DFT results

Formula & Symmetry & System & Functional & Remark & Result \\
\hline
o-HfO2 & Pca21 & nitrogen substituting for oxygen (NO), charge +2, spin 1/2, on the O site with 3 Hf at a mean 2.10 Å, about C1 symmetry, nucleus: Hf with 7 O at 2.08 to 2.28 Å, 3.08 Å from the atom with the most spin & r²SCAN on HSE06 geometries & the electron may be partly the host's own & spin density integrated over the atom's Voronoi cell 0.009 electrons \\
surface reaction IrF6(ads) + Si(ads) → IrF5(ads) + SiF(ads) on Ir(111) bearing 7.8 preadsorbed Si per nm² & - & 1.03 nm² cell & RPBE//rev-vdW-DF2 & only an estimate, as no saddle converged; it binds differently on the clean surface; the top lies below the separated reactants or products & change in transition-state energy from the clean surface, with both energies relative to the gas -3.15 eV \\
clean Cu(111) & - & B atom (bonded to 3 Br, and to 3 Cu of the surface) of intact adsorbed BBr3, coverage 1.14 per nm² & RPBE ΔSCF on r²SCAN+rVV10 geometries & not checked against measurements; at best metastable, as a reacted form is lower & shift in B 1s core ionisation energy (binding energy plus adsorbate-free surface work function) relative to boron attached to 3 Br in BBr3 gas -3.06 eV \\
O vacancy in amorphous In–Zn–O with a cation ratio In:Zn of 1:5 & - & 150-atom sample no. 5 & r2SCAN meta-GGA & a learned potential made the glass; not checked against measurements & long-range migration barrier from the lowest-energy site, charge state +2 1.33 eV \\
the reaction SiH3I* → SiH2I* + H* on Si-terminated C49-TiSi2(021) (axes a < c < b) & - & - & optB88-vdW//rev-vdW-DF2 & the same calculation in rev-vdW-DF2 missed its lab check; it probably has a faster way to split; further bonds break past the saddle & activation energy from the adsorbed reactant 0.03 eV; apparent activation energy relative to the gas-phase reactant -0.35 eV \\
the reaction cyclo[CH2CHCHCHCHCH]* → C6H6* + H* on Al-terminated γ-TiAl(110) & - & - & harmonic transition-state theory on optB88-vdW//rev-vdW-DF2 & the same calculation in rev-vdW-DF2 missed its lab check on barriers & log10 of the forward rate constant in s⁻¹ at 200 °C 6.7; log10 of the forward rate constant in s⁻¹ at 300 °C 7.9; log10 of the forward rate constant in s⁻¹ at 400 °C 8.8; log10 kb (s⁻¹ per site, unit coverages) at 300 °C -1.7 \\
bond scission of adsorbed CH3C(O)CHCHCHCH that gives CH3C(O)CHCHCHC* and H* on ruthenium (0001) & - & - & rev-vdW-DF2 & - & C–H distance in the transition state, breaking bond 1.58 angstrom; abs(ν_imag) at the TS, rigid slab 799 cm-1; net Bader charge of the adsorbate at the transition state -1.04 e; ΔZPE‡ (forward) -0.11 eV \\
isolated slab of 6 cation layers cleaved from bulk brookite TiO2 parallel to (001) & - & indexed on a 9.2 × 5.4 × 5.1 Å cell, with 5 H2O taken up on each face per 50 Å² cell & one-shot HSE06 on r²SCAN+rVV10 orbitals and geometries & the same calculation in r2SCAN+rVV10 missed its lab check & surface formation energy (mean of both faces, relative to the crystal and free H2O at 0 K) -0.27 J/m²; energy of adsorption on the initially bare film, per H2O (negative when energetically favoured) -0.756 eV \\